At the optB86b-vdW level, MgSiAsP (No. 24) shows a hole mass (harmonic mean over directions) of 0.288 m_e.